Calculated properties

At the DFT-r2SCAN level, half-Heusler MnCoTe shows a volume of 17 Å³/atom.
At the PET-OMat-S (machine-learned potential) level, Pt3Ni2Cu (space group P4/mmm) shows a bulk elastic modulus of 202 GPa.